PBEsol predicts that a (100) slab of NpAsTe (P4/nmm, No. 129) (8.1 Å film) has a surface energy of 1.06 J/m2.
MACE-MPA-0 (machine-learned potential) gives the (100) surface of Ti2Co2Al (P4/mbm) (10.1 Å film) a surface energy of 2.20 J/m2.
MACE-MPA-0 (machine-learned potential) gives ZrIrCoZn (F$\bar{4}$3m, No. 216) a longitudinal speed of sound in a polycrystal of 4.861 km/s, a transverse speed of sound in a polycrystal of 2.336 km/s and an elastic Debye temperature of 316.6 K.
PBEsol gives Ag$_{2}$Cu$_{2}$In (R$\bar{3}$m, No. 166) (remark: without LO-TO splitting) a highest zone-center phonon frequency of 235 cm-1.
v2-sregTM gives BaNb$_{5}$O$_{8}$ (P4/m, No. 83) a density of states within about 0.4 eV of the Fermi level of 0.185 states/eV per atom.
WC predicts that Zr replacing La (20-fold site) in LaPt$_{2}$Ni (C2/m, No. 12) (1 in 9) has a density of states within about 0.4 eV of the Fermi level of 0.764 states/eV per atom, a net spin moment of the cell of 0.005 μB and a largest spin moment on one atom of 0.001 μB.
MACE-MPA-0 (machine-learned potential) gives Ta$_{3}$W$_{2}$Mo (P2/m, No. 10) a shear modulus (Hill average) of 92.82 GPa, a Young's modulus (Hill average) of 251.2 GPa, a Poisson's ratio (Hill average) of 0.353, a longitudinal speed of sound in a polycrystal of 5.007 km/s, a transverse speed of sound in a polycrystal of 2.385 km/s and an elastic Debye temperature of 310.2 K.
HSE06 gives Na5CuN2 (I4/mmm) (remark: doubtful: it includes the strain energy of another functional's geometry) a formation energy of 0.19 eV/atom.